Calculated properties

| Formula | Case | Method | Hirshfeld charge on each CH3 group [e] | Hirshfeld charge on each C atom that bears no H [e] |
|---|---|---|---|---|
| gaseous C5Me5⁻ | singlet, anion of: pentamethylcyclopentadienyl radical | ωB97X-D3(BJ) | -0.06 | -0.14 |